* BaRhSi [P213, #198]: the learned potential PET-MAD, at its own relaxed structure and not DFT's MLIP equilibrium volume V0 24.03 A^3/atom, energy of formation from structural optimisation using only a machine-learning force field -0.827 eV/atom, distance to the convex hull for the structure optimised solely with a machine-learnt potential 17 meV per atom
* YThTaO6 [Cc, #9]: the learned potential PET-MAD, at its own relaxed structure and not DFT's MLIP equilibrium volume V0 13.23 A^3/atom, energy of formation from structural optimisation using only a machine-learning force field -3.756 eV/atom, distance to the convex hull for the structure optimised solely with a machine-learnt potential 20 meV per atom
* Lu2SeO5 [Cc, #9]: a learned potential, which relaxed it where DFT didn't MLIP equilibrium volume V0 12.72 A^3/atom, energy of formation from structural optimisation using only a machine-learning force field -2.820 eV/atom, distance to the convex hull for the structure optimised solely with a machine-learnt potential 97 meV per atom
* Ca13Pt2Ag3 [Immm]: a learned potential, which relaxed it where DFT didn't MLIP equilibrium volume V0 31.40 A^3/atom, energy of formation from structural optimisation using only a machine-learning force field -0.279 eV/atom, distance to the convex hull for the structure optimised solely with a machine-learnt potential 52 meV per atom
* Sc2InCl4F3 [P2/m, #10]: a learned potential, which relaxed it where DFT didn't MLIP equilibrium volume V0 23.21 A^3/atom, energy of formation from structural optimisation using only a machine-learning force field -2.869 eV/atom, distance to the convex hull for the structure optimised solely with a machine-learnt potential 18 meV per atom
* YBeC4 [I41/amd, #141]: the learned potential PET-MAD, at its own relaxed structure and not DFT's MLIP equilibrium volume V0 11.07 A^3/atom, energy of formation from structural optimisation using only a machine-learning force field -0.052 eV/atom, distance to the convex hull for the structure optimised solely with a machine-learnt potential 226 meV per atom
* Li4Ca13Mg2 [Immm, #71]: a learned potential, which relaxed it where DFT didn't MLIP equilibrium volume V0 36.36 A^3/atom, energy of formation from structural optimisation using only a machine-learning force field 0.031 eV/atom, distance to the convex hull for the structure optimised solely with a machine-learnt potential 62 meV per atom
* iron(III) arsenate (FeAsO4) [I41md, #109]: a learned potential, which relaxed it where DFT didn't MLIP equilibrium volume V0 9.61 A^3/atom, energy of formation from structural optimisation using only a machine-learning force field -1.531 eV/atom, distance to the convex hull for the structure optimised solely with a machine-learnt potential 52 meV per atom
* Er6NiSi2 [P-62m, #189]: a learned potential, which relaxed it where DFT didn't MLIP equilibrium volume V0 23.27 A^3/atom, energy of formation from structural optimisation using only a machine-learning force field -0.474 eV/atom, distance to the convex hull for the structure optimised solely with a machine-learnt potential 79 meV per atom
* VAsO4 [I41md, #109]: the learned potential PET-OMATPES, at its own relaxed structure and not DFT's MLIP equilibrium volume V0 9.76 A^3/atom, energy of formation from structural optimisation using only a machine-learning force field -1.875 eV/atom, distance to the convex hull for the structure optimised solely with a machine-learnt potential 45 meV per atom
* Li4InCrCl8 [I4/mmm, #139]: a learned potential, which relaxed it where DFT didn't MLIP equilibrium volume V0 20.51 A^3/atom, energy of formation from structural optimisation using only a machine-learning force field -1.651 eV/atom, distance to the convex hull for the structure optimised solely with a machine-learnt potential 130 meV per atom